Calculated properties

crystal & system & method & remark & result \\
\hline
otherwise clean Si(001)-2×1 with one C atom in the nearest top site of the same kind that isn't bonded to the site & reaction SiH3* → SiH2* + H* (decomposition of an adsorbed fragment; the group's H moves to a surface Si atom that is three or more bonds from its site, and its Si atom bonds to a surface Si atom that is bonded to its site) at the two atoms of one dimer (Si-SiH3 and Si-H), lateral cell area of 2.36 nm² & rev-vdW-DF2//r2SCAN+rVV10 & not checked against measurements; a bare dimer is flat rather than buckled in some state & best-site reaction energy to the product, among the sites sampled -0.70 eV \\
dissociation of SiI3N(C(CH3)(NCH3))(CH3)* into SiI2N(C(CH3)(NCH3))(CH3)* and I* on Ru/Si-terminated RuSi(110) (CsCl structure) & - & RPBE//rev-vdW-DF2 & not checked against measurements; a lower, chelated state may have been missed & ΔE of reaction with adsorbates at infinite separation -2.18 eV \\
reaction CHCHCHCH* + O* → CHCHCHC* + OH* on the Ru(0001) surface & - & RPBE//rev-vdW-DF2 & not checked against measurements & ΔE of reaction with adsorbates at infinite separation 0.32 eV \\
clean W(110) & reaction [CH2O]* + Hf(MeCp)2Me(OMe) → Me* + [CH2O]Hf(MeCp)2(OMe)* (Hf(MeCp)2Me(OMe) = methoxo(methyl)bis(methylcyclopentadienyl)hafnium) at a full inhibitor layer of trimethoxy(propyl)silane (bound by Si(nPr)(OMe)3 → SiC5H13O2* + CH2O* + ½ H2; 2.0 per nm²), slab cell with a surface area of 1.48 nm² & rev-vdW-DF2//r2SCAN+rVV10 & not checked against measurements & ΔE_rxn (separated reactants → adsorbed products) 0.13 eV \\
CH2N(CH2)CHC(CH2)O* fragmentation step giving CH2NCHC(CH2)O* + CH2* on an Cu(111) slab & - & RPBE//rev-vdW-DF2 & not checked against measurements & ΔE of reaction with adsorbates at infinite separation 0.63 eV \\
reaction AlH(CH3)F* → AlHF* + CH3* on Al-terminated γ-TiAl(110) & - & RPBE//rev-vdW-DF2 & this method puts whole depositions too far uphill & ΔE of reaction with adsorbates at infinite separation 0.39 eV \\
SiClF2(a) → SiF2(a) + Cl(a) on the Si-terminated (10-12) face of TaSi2 & - & rev-vdW-DF2 & not checked against measurements & ΔE of reaction with adsorbates at infinite separation -0.13 eV \\
α-cristobalite SiO2(101) with 4.9 single silanols per nm² & reaction O-SiH2(NHtBu)* + NH3 → O-SiH2(NH2)* + tBuNH2 (co-reactant's ligand exchange; following O-H* + SiH2(NHtBu)2 → O-SiH2(NHtBu)* + tBuNH2; the grafted Si is bonded to one O of the surface), 1.63 nm² cell & ωB97M-V//r2SCAN+rVV10 & not checked against measurements; the by-product is still bonded & energy of reaction from isolated reactants to adsorbed products, before any product desorbs 0.03 eV; desorption energy E_des (gaseous product) 0.40 eV \\
TiN(111), with a full layer of O in the places of the next N, and H on one O in three & reaction C5H13O2Si* + H* → C3H8 + C2H6O2Si* at a full inhibitor layer of trimethoxy(propyl)silane (bound by Si(nPr)(OMe)3 + H* → SiC5H13O2* + CH4O; 1.8 per nm²), 1.62 nm² cell & rev-vdW-DF2//r2SCAN+rVV10 & r2SCAN+rVV10 missed its lab check on layers' densities and losses; the gaseous product is hardly bound there & energy change of reaction, with the products still adsorbed 1.70 eV \\
the reaction BHCl* → BH* + Cl* on Rh(111) & - & r2SCAN+rVV10//rev-vdW-DF2 & not checked against measurements; the slab's lower magnetic state isn't used & ΔE of reaction with adsorbates at infinite separation -0.98 eV \\
Mo(OH)Cl4_ads + H_ads → MoCl4_ads + H2O_ads on the Si termination of hexagonal MoSi2(10-11) & - & rev-vdW-DF2 & this method puts whole depositions too far uphill; the surface itself rearranges & ΔE of reaction with adsorbates at infinite separation 1.08 eV \\
*SiH3 → *SiH2 + *H over Ni(111) & - & rev-vdW-DF2 & not checked against measurements & ΔE of reaction with adsorbates at infinite separation -0.29 eV \\
decomposition of adsorbed CH2C(C)CH2 to adsorbed CH2CCH2 and adsorbed atomic carbon over the Mo/N-terminated (001) surface of β-Mo2N & - & RPBE//rev-vdW-DF2 & not checked against measurements & ΔE of reaction with adsorbates at infinite separation -0.09 eV \\
the reaction CN* → C* + N* on Al-terminated Al3Ta(110) & - & RPBE//rev-vdW-DF2 & not checked against measurements & ΔE of reaction with adsorbates at infinite separation 0.51 eV \\
the reaction Rh(C2H5)F2* → RhF2* + C2H5* on Al/Rh-terminated RhAl(110) & - & RPBE//rev-vdW-DF2 & this method puts whole depositions too far uphill & ΔE of reaction with adsorbates at infinite separation 0.55 eV \\
AlN(10-10), with one NH2 on each top Al and one H on each top N & reaction N-H* + N-AlEt2* → (N)2AlEt* + C2H6 (later ligand exchange; following N-H* + AlEt3 → N-AlEt2* + C2H6; the grafted Al is bonded to one N and one NH2 of the surface), 0.93 nm² cell & r2SCAN+rVV10 & not checked against measurements & ΔE to the non-interacting products (reaction energy) 0.75 eV; ΔE_rxn (separated products, best site found) 0.18 eV; energy change of reaction up to the adsorbed products 0.50 eV; desorption energy E_des (gaseous product) 0.25 eV \\